Calculated properties

r²SCAN run on CuAgSn in P4/nmm, in the CuInSn lattice finished: resistivity times mean free path, ρλ (along c) = 12.46 10⁻¹⁶ Ω m²
revTPSS run on NbTi2Ru3 in P4/mmm finished: density of states within about 0.2 eV of the Fermi level = 0.575 states/eV per atom
PET-OMat-S (machine-learned potential) run on TaRu2 in Cmmm finished: bulk modulus = 252 GPa
LDA run on AlZn3GaSe6 in R3m finished: calculated band gap = 0.00 eV